{"formula": "C2H4 adsorbed on Ru(0001)-(2×2)-O with 0.25 ML O in hcp hollows", "case": "non-dissociative adsorption, θ = 0.99 nm⁻²", "xc": "vdW-DF2", "shortest bond length between an C atom of the adsorbate and an Ru atom of the surface [Å]": 2.58}
{"formula": "CH2NH adsorption on Ru/Si-terminated CsCl-type RuSi(110)", "xc": "rev-vdW-DF2", "closest C(ads)–Ru(surf) contact [Å]": 2.16, "closest N(ads)–Si(surf) contact [Å]": 1.83, "closest N(ads)–Ru(surf) contact [Å]": 2.22, "length of the C–H bond in the adsorbed state [Å]": 1.10, "length of the C–N bond in the adsorbed state [Å]": 1.47, "length of the N–H bond in the adsorbed state [Å]": 1.03}
{"formula": "SiMe3(NMe2) adsorbed on bare RuO2(110)", "case": "non-dissociative adsorption, θ = 0.85 nm⁻²", "xc": "r²SCAN+rVV10", "remark": "the slab's magnetism is unchecked; the slab's magnetism is probably much exaggerated; at best metastable, as a reacted form is lower in r2SCAN+rVV10", "shortest bond length between an C atom of the adsorbate and an Ru atom of the surface [Å]": 2.60, "shortest bond length between an N atom of the adsorbate and an Ru atom of the surface [Å]": 2.43, "largest Si-N bond length change upon adsorption [Å]": 0.106, "largest C-N bond length change upon adsorption [Å]": 0.040, "largest Si-C bond length change upon adsorption [Å]": -0.014}